First-principles data

formula & symmetry & case & method & result \\
\hline
SrPd2Bi2 & P4/nmm & (101) surface, ending in PdBi over PdBi and Sr & r2SCAN+rVV10 & outward displacement of the outermost Bi atoms relative to the slab centre 0.13 angstrom; outward displacement of the outermost Pd atoms relative to the slab centre -0.17 angstrom \\
(112) orthorhombic cadmium sulphate surface & Cmcm, no. 63 & O-terminated, with O and O beneath & r²SCAN & outward displacement of the outermost O atoms relative to the slab centre 0.14 angstrom \\
(011) triclinic Ga(SO$_{4}$)F surface & P$\bar{1}$, no. 2 & O-terminated, with S beneath & r²SCAN & outward displacement of the outermost O atoms relative to the slab centre 0.11 angstrom \\
delta-GeS2 & I41/acd & (110) surface, ending in S over Ge & r2SCAN+rVV10 & outward displacement of the outermost S atoms relative to the slab centre -0.02 angstrom \\
(011) orthorhombic rubidium pentasulfide surface & P2$_{1}$2$_{1}$2$_{1}$, no. 19 & terminated by half a layer of S, with Rb$_{2}$S$_{2}$ beneath & r2SCAN+rVV10 & outward displacement of the outermost S atoms relative to the slab centre -0.02 angstrom \\
orthorhombic CoFeO(PO$_{4}$) & Pnma, no. 62 & (100) slab, O-terminated, with Fe beneath & r2SCAN+U & outward displacement of the outermost O atoms relative to the slab centre 0.23 angstrom \\
(221) orthorhombic Ni$_{5}$Pt$_{3}$ surface & Cmmm, no. 65 & Ni$_{5}$Pt$_{3}$-terminated, with Ni$_{5}$Pt$_{3}$ beneath & r²SCAN & outward displacement of the outermost Pt atoms relative to the slab centre 0.01 angstrom; outward displacement of the outermost Ni atoms relative to the slab centre -0.04 angstrom \\
rock-salt YBi & Fm-3m & (111) surface, ending in half a plane of Bi over Y & r2SCAN+rVV10 & outward displacement of the outermost Bi atoms relative to the slab centre 0.05 angstrom \\
L10 NiCu & P4/mmm & (101) surface, ending in NiCu over NiCu & r²SCAN & outward displacement of the outermost Ni atoms relative to the slab centre -0.04 angstrom; outward displacement of the outermost Cu atoms relative to the slab centre 0.01 angstrom \\
(10$\bar{1}$) monoclinic Mg$_{5}$CoO$_{6}$ surface & C2/m, no. 12 & Mg$_{5}$CoO$_{6}$-terminated, with Mg$_{5}$CoO$_{6}$ beneath & r2SCAN+U & outward displacement of the outermost O atoms relative to the slab centre 0.02 angstrom; outward displacement of the outermost Mg atoms relative to the slab centre -0.03 angstrom; outward displacement of the outermost Co atoms relative to the slab centre 0.00 angstrom \\
(210) orthorhombic TaCoSi surface & Pnma, no. 62 & Si-terminated, with Ta beneath & r²SCAN & outward displacement of the outermost Si atoms relative to the slab centre 0.07 angstrom \\
(101) tetragonal SrNi$_{2}$P$_{2}$ surface & I4/mmm, no. 139 & P-terminated, with Ni beneath & r²SCAN & outward displacement of the outermost P atoms relative to the slab centre 0.00 angstrom \\
(110) orthorhombic ordered W$_{0.25}$Mo$_{0.75}$ surface & Cmcm, no. 63 & terminated by 2 Mo, with WMo beneath & r²SCAN & outward displacement of the outermost Mo atoms relative to the slab centre -0.19 angstrom \\
(112) triclinic TiSn$_{4}$O$_{10}$ surface & P$\bar{1}$, no. 2 & terminated by 5 O, with Ti$_{2}$Sn$_{8}$O$_{10}$ beneath & r²SCAN & outward displacement of the outermost O atoms relative to the slab centre 0.01 angstrom \\
ScTi2Sn & Cmcm & (001) surface, ending in ScTi2Sn over ScTi2Sn & r²SCAN & outward displacement of the outermost Sc atoms relative to the slab centre -0.09 angstrom; outward displacement of the outermost Ti atoms relative to the slab centre -0.20 angstrom; outward displacement of the outermost Sn atoms relative to the slab centre 0.12 angstrom \\
(100) orthorhombic Dy$_{3}$InS$_{6}$ surface & Pnnm, no. 58 & S-terminated, with half a layer of Dy, DyS and 2 S beneath & r²SCAN & outward displacement of the outermost S atoms relative to the slab centre -0.06 angstrom \\
MgMnSi2O6 & C2/c & (110) surface, ending in O over Mn & r2SCAN+U & outward displacement of the outermost O atoms relative to the slab centre -0.01 angstrom \\
Na2UTe2O10 & C2/m & (100) facet, outermost layer Na, subsurface O & r²SCAN & outward displacement of the outermost Na atoms relative to the slab centre -0.40 angstrom \\
Ag2CdGeTe2Se2 & C2 & (100) surface, ending in half a plane of Ag over Te & r2SCAN+rVV10 & outward displacement of the outermost Ag atoms relative to the slab centre -1.25 angstrom \\
(10$\bar{1}$2) trigonal NiAs$_{2}$O$_{6}$ surface & P$\bar{3}$1m, no. 162 & O-terminated, with As beneath & r2SCAN+U & outward displacement of the outermost O atoms relative to the slab centre 0.10 angstrom \\
Ag2HgSnTe3S & Cm, monoclinic & (010) slab, top layer Te, then Ag & r2SCAN+rVV10 & outward displacement of the outermost Te atoms relative to the slab centre 0.13 angstrom \\
(110) orthorhombic CuHg$_{2}$AlTe$_{4}$ surface & Pmn2$_{1}$, no. 31 & CuTe-terminated, with HgTe beneath & r2SCAN+rVV10 & outward displacement of the outermost Te atoms relative to the slab centre 0.16 angstrom; outward displacement of the outermost Cu atoms relative to the slab centre -0.73 angstrom \\
(011) monoclinic cesium tin trichloride surface & P2$_{1}$/c, no. 14 & Cl-terminated, with Sn, Cl and Sn beneath & r2SCAN+rVV10 & outward displacement of the outermost Cl atoms relative to the slab centre 0.04 angstrom \\
(11$\bar{2}$0) beta-quartz silica surface & - & terminated by half a layer of Si, with 2 O beneath & r²SCAN & outward displacement of the outermost Si atoms relative to the slab centre -0.81 angstrom \\
(011) orthorhombic Sb$_{2}$Te$_{2}$S surface & Pnma, no. 62 & Te-terminated, with Sb beneath & r2SCAN+rVV10 & outward displacement of the outermost Te atoms relative to the slab centre -0.08 angstrom \\
(110) cubic Ti$_{6}$Ga$_{2}$O surface & Fm$\bar{3}$m, no. 225 & terminated by 2 Ti, with Ti$_{2}$Ga$_{2}$O beneath & r²SCAN & outward displacement of the outermost Ti atoms relative to the slab centre -0.17 angstrom \\
(001) orthorhombic ScPtGa$_{2}$ surface & Cmcm, no. 63 & Ga-terminated, with ScPt beneath & r²SCAN & outward displacement of the outermost Ga atoms relative to the slab centre -0.06 angstrom \\
podlesnoite (BaCa$_{2}$(CO$_{3}$)$_{2}$F$_{2}$) & - & (111) slab, O-terminated, with O and CaC beneath & r²SCAN & outward displacement of the outermost O atoms relative to the slab centre -0.04 angstrom \\
(100) orthorhombic La$_{2}$BiCuS$_{5}$ surface & Pnma, no. 62 & S-terminated, with Bi beneath & r²SCAN & outward displacement of the outermost S atoms relative to the slab centre 0.07 angstrom \\
Ba3GaO & Pnma & (100) surface, ending in Ba over BaGaO & r2SCAN+rVV10 & outward displacement of the outermost Ba atoms relative to the slab centre -0.41 angstrom \\
Mg(VO)2(PO4)2 & P21/c & (010) surface, ending in half a plane of O over V & r2SCAN+U & outward displacement of the outermost O atoms relative to the slab centre 0.00 angstrom \\
(010) monoclinic BaMn$_{3}$(P$_{2}$O$_{7}$)$_{2}$ surface & P2$_{1}$/c, no. 14 & terminated by O (out of MnO$_{3}$), with PO, O, MnO$_{2}$ (out of MnO$_{3}$) and O beneath & r2SCAN+U & outward displacement of the outermost O atoms relative to the slab centre 0.16 angstrom \\